DFT results

Q: What does r²SCAN give for Si₃Se₄ [No. 12]?
A: The electronic density of states near the Fermi level (within about 0.2 eV) is 0.291 states/eV per atom.

Task: estimate the r2SCAN-L result for VNO₂Cl₆ [No. 65].
Answer: hole effective mass (harmonic mean over directions) 2.652 m0

Task: estimate the r2SCAN+D3(BJ) result for C₄H₅N₃O₅ [No. 2] (under 3 GPa pressure) (remark: doubtful).
Answer: CBM effective mass 4.17 m0

Task: estimate the HSE12s result for In₉AuNi₅ [No. 157].
Answer: electronic density of states near the Fermi level (within about 0.4 eV) 0.228 states/eV per atom

Task: estimate the LDA result for Cs2LiCrH6 [P-3m1] (remark: doubtful: it includes the strain energy of another functional's geometry).
Answer: formation energy -0.41 eV/atom

Q: What does SCAN+rVV10 give for Ta₄BaO₆ [No. 123]?
A: The electronic density of states near the Fermi level (within about 0.4 eV) is 0.181 states/eV per atom.

Q: What does vdW-DF give for Fe₂ZrGe [No. 225]?
A: The compression modulus is 173 GPa.

Q: What does PBEsol+DMFT give for CrAg₃H₆ [No. 12]?
A: The long-time d-shell moment in the paramagnet (maximum over sites) is 3.229 μ_B and the max. instantaneous d moment is 3.435 μ_B.

Q: What does MACE-MPA-0 (machine-learned potential) give for CrV₃C₄ [No. 123]?
A: The elastic stiffness coefficient c44 is 160.1 GPa, the VRH Poisson's ratio is 0.262, the polycrystalline longitudinal elastic wave velocity vl is 9.879 km s⁻¹, the polycrystalline transverse sound velocity is 5.609 km s⁻¹ and the θD from the mean sound velocity is 900.1 K.

Q: What does PBEsol give for Ba2LaRuO6 [R-3] (+2% uniaxial strain along [0001])?
A: The net spin moment is 0.30 μB per atom.

Task: estimate the SevenNet-0 (machine-learned potential) result for B6PBi3Sb2 [P3m1] (+1.6% uniaxial strain along [1-100]).
Answer: cell volume per atom 18.9 Å³ per atom

Task: estimate the r²SCAN result for AgFe₃Ti₈ [No. 123].
Answer: cell volume per atom 14.8 Å³ per atom

Task: estimate the HSE06+BSE result for Sn2H2Cl4 [P21/c].
Answer: lowest direct exciton binding energy 0.949 eV, optical gap (lowest bright exciton) 3.495 eV and index of refraction at 589 nm (excitons included) 2.080

Task: estimate the GLLB-SC result for Ba₄SbBr₅ [No. 12].
Answer: theoretical minimum direct energy gap 3.533 eV

Task: estimate the PBEsol result for Al₂InP₃ [No. 12] (remark: doubtful).
Answer: CBM effective mass 0.21 m0

Task: estimate the HSE06 result for Ru₂Ge [No. 189].
Answer: elastic stiffness coefficient c33 388.4 GPa, elastic stiffness coefficient c44 149.1 GPa, VRH Poisson's ratio 0.319, polycrystalline longitudinal elastic wave velocity vl 6.080 km s⁻¹, polycrystalline transverse sound velocity 3.135 km s⁻¹ and θD from the mean sound velocity 433.3 K

Q: What does vdW-DF3-opt1 give for Ti4AgAl5 [P4/mmm] (+2.4% uniaxial strain along [001])?
A: The cell volume per atom is 16.1 Å³ per atom.

Q: What does TASK give for Lu3PBi2 [P-3m1] (-0.75% biaxial strain in the (0001) plane)?
A: The electronic density of states near the Fermi level (within about 0.2 eV) is 0.140 states/eV per atom.

Q: What does r²SCAN give for InGaB2As4 [Cm] (at 5 GPa)?
A: The length of lattice vector a is 12.16 Å, the lattice parameter b is 3.647 Å, the unit-cell parameter c is 6.594 Å, the ρ is 5.814 g/cm³, the average nearest-neighbor distance ⟨dNN⟩ is 2.171 Å and the shortest center-to-vertex distance in the Ga coordination polyhedron is 2.386 Å.

Q: What does PBEsol give for MnRbCl₃ [No. 127] (parallel (FM) spin order)?
A: The largest local magnetic moment (spin contribution) is 4.443 μ_B.
As measured, MnRbCl3 (phase not stated) has an ordered moment of 4.2 μB (for Mn, 4.2 K, from (102) magnetic line, neutron diffraction).

Q: What does PBEsol give for GaNi₃Co₄ [No. 139] (+0.5% isotropic strain within the (001) plane)?
A: The net spin moment is 0.89 μB per atom.

Task: estimate the MACE-MPA-0 (machine-learned potential) result for MgBi2O6 [P-31m].
Answer: VRH shear modulus G 38.98 GPa, VRH-averaged elastic modulus E 103.5 GPa, elastic stiffness coefficient c11 190.9 GPa, elastic stiffness coefficient c12 105.9 GPa, elastic stiffness coefficient c13 59.18 GPa and elastic stiffness coefficient c33 116.4 GPa

Task: estimate the PBEsol+SOC result for NiCuNb [No. 28].
Answer: theoretical bandgap energy 0.00 eV

Task: estimate the r²SCAN result for CsRbCaFeH6 [P3m1].
Answer: compression modulus 17 GPa

Task: estimate the r²SCAN result for Ni₈Fe₂Mn [No. 12] (+2.4% strain applied along the [100] axis).
Answer: electronic density of states near the Fermi level (within about 0.4 eV) 0.753 states/eV per atom, spin polarisation in the vicinity of the Fermi level -60.64 % and largest local magnetic moment (spin contribution) 3.567 μ_B

Task: estimate the HSE06 result for Pb₃Au₂ [No. 194].
Answer: lowest optical phonon frequency at Γ (imaginary shown as negative) 21.80 cm⁻¹

Q: What does PBEsol give for TlCs₂PO₄ [No. 44]?
A: The theoretical bandgap energy is 3.58 eV.

Task: estimate the r²SCAN result for NbHfF₆ [No. 225] (+1% isotropic strain within the (111) plane).
Answer: cell volume per atom 17.7 Å³ per atom

Q: What does OFR2 give for Pb₂SiC [No. 160]?
A: The theoretical bandgap energy is 0.00 eV.

Task: estimate the PET-MAD-S 1.6 (machine-learned potential) result for Zn₂Cd₂Se₃Te [No. 5] (+1% isotropic strain within the (001) plane).
Answer: cell volume per atom 27.3 Å³ per atom

Task: estimate the HSE06 result for Cu₄W₃NbTi₄ [No. 38].
Answer: theoretical bandgap energy 0.00 eV

Q: What does HSE06+D3 give for HfSn4Se10 [P-3m1] (-4.5% uniaxial strain along [1-100])?
A: The length of lattice vector a is 3.682 Å, the unit-cell parameter c is 32.06 Å, the ρ is 6.189 g/cm³, the average nearest-neighbor distance ⟨dNN⟩ is 2.640 Å, the shortest center-to-vertex distance in the Hf coordination polyhedron is 2.633 Å and the d_max from Hf to its first coordination shell is 2.675 Å.